{"formula": "intermetallic Rh2Cu3Al3", "sg": "No. 189", "xc": "HSE12s", "density of states within about 0.2 eV of the Fermi level [states/eV per atom]": 0.222}
{"formula": "Be3Hg2ZnS6 (beryllium mercury zinc sulfide)", "sg": "No. 156", "case": "-3.6% (0001) biaxial strain, out-of-plane dimension fixed", "xc": "PET-OMat-S (machine-learned potential)", "remark": "without LO-TO splitting", "top optical phonon [cm⁻¹]": 655}
{"formula": "Au2Si (gold silicide)", "sg": "No. 225", "xc": "r2SCAN meta-GGA", "lattice constant a [Å]": 5.985, "density [g/cm³]": 13.08, "mean distance to the nearest neighbour [Å]": 2.591, "shortest distance from Au to another atom [Å]": 2.591}
{"formula": "intermetallic PdAu", "sg": "No. 166", "xc": "GGA-PBEsol", "density of states within about 0.2 eV of the Fermi level [states/eV per atom]": 0.697, "mean Fermi velocity [10⁵ m/s]": 4.840, "Drude plasma energy (mean over directions) [eV]": 6.124, "Drude plasma energy (in the basal plane) [eV]": 6.231, "Drude plasma energy (along c) [eV]": 5.903, "resistivity times mean free path, ρλ (mean over directions) [10⁻¹⁶ Ω m²]": 8.951}
{"formula": "FeGeO3", "sg": "Pmma", "xc": "r2SCAN meta-GGA", "remark": "doubtful: it includes the strain energy of another functional's geometry", "energy of formation [eV per atom]": -1.5}
{"formula": "Mg2HfO4 (magnesium hafnium oxide)", "sg": "No. 227", "case": "at p = 16 GPa", "xc": "r2SCAN meta-GGA", "volume [Å³ per atom]": 10}
{"formula": "Mg4ZnS3Se2", "sg": "R3m", "case": "-1% biaxial strain in the (0001) plane", "xc": "optPBE-vdW", "energy relative to the unstrained cell [meV/atom]": 1.684, "mean in-plane stress, positive in tension [GPa]": -1.065}
{"formula": "Na2TaBiO6 (sodium tantalum bismuth oxide)", "sg": "No. 146", "xc": "r2SCAN meta-GGA", "theoretical band gap [eV]": 1.8}
{"formula": "intermetallic MgMnPt2", "sg": "No. 47", "case": "uniaxial [110] strain of +2.25%", "xc": "GGA-PBEsol", "volume [Å³ per atom]": 15}
{"formula": "Zn4S3Te", "sg": "No. 156", "xc": "PET-OMAD-S (machine-learned potential)", "shear modulus (Hill average) [GPa]": 29.40, "Young's modulus (Hill average) [GPa]": 76.88, "elastic constant C11 [GPa]": 107.5, "elastic constant C12 [GPa]": 50.26, "elastic constant C13 [GPa]": 39.34, "elastic constant C33 [GPa]": 126.9}
{"formula": "TiMoSi2", "sg": "Pmn21", "xc": "GGA-PBEsol", "bulk modulus [GPa]": 185}
{"formula": "intermetallic PdAgZn", "sg": "No. 107", "xc": "r2SCAN meta-GGA", "density [g/cm³]": 10.21, "mean distance to the nearest neighbour [Å]": 2.630}
{"formula": "intermetallic FePd2Cu", "sg": "No. 69", "xc": "PBEsol+DMFT", "theoretical band gap [eV]": 0.0}
{"formula": "Mo2Ti2C3N", "sg": "No. 65", "xc": "HSE12s", "density of states within about 0.2 eV of the Fermi level [states/eV per atom]": 0.227}
{"formula": "RbK2TlBr4 (rubidium potassium thallium bromide)", "sg": "No. 10", "case": "biaxially strained by +1.2% in the (001) plane", "xc": "DFT-LDA", "theoretical smallest direct gap [eV]": 3.548}
{"formula": "HgCdC4N4S4", "sg": "I-4", "case": "-3% uniaxial strain along [100]", "xc": "r2SCAN meta-GGA", "static permittivity": 7}
{"formula": "MgCd2ZnO4 (magnesium cadmium zinc oxide)", "sg": "No. 74", "xc": "MACE-MPA-0 (machine-learned potential)", "shear modulus (Hill average) [GPa]": 53.31, "Young's modulus (Hill average) [GPa]": 141.8, "Poisson's ratio (Hill average)": 0.330, "longitudinal speed of sound in a polycrystal [km/s]": 5.597, "transverse speed of sound in a polycrystal [km/s]": 2.820, "elastic Debye temperature [K]": 414.4}
{"formula": "intermetallic PtAg3", "sg": "No. 12", "xc": "r2SCAN+SOC", "volume [Å³ per atom]": 17}
{"formula": "In4AlSb5", "sg": "I-4m2", "xc": "PET-OMAD-S (machine-learned potential)", "remark": "without LO-TO splitting", "top optical phonon [cm⁻¹]": 303}
{"formula": "CaO2 (calcium oxide)", "sg": "No. 63", "case": "+3% (001) biaxial strain, out-of-plane dimension fixed", "xc": "HSEsol", "theoretical band gap [eV]": 4.3}
{"formula": "ZnSb2Te", "sg": "R3m", "xc": "vdW-DF2", "energy of formation [eV per atom]": -0.2}
{"formula": "intermetallic Hf2TiAl", "sg": "No. 123", "xc": "r2SCAN meta-GGA", "energy of formation [eV per atom]": -0.2}
{"formula": "In2YKI2Cl4", "sg": "No. 1", "xc": "GGA-PBEsol", "bulk modulus [GPa]": 9}
{"formula": "In2Se (indium selenide)", "sg": "No. 12", "case": "constrained to the In2Te lattice", "xc": "r2SCAN meta-GGA", "theoretical band gap [eV]": 0.0}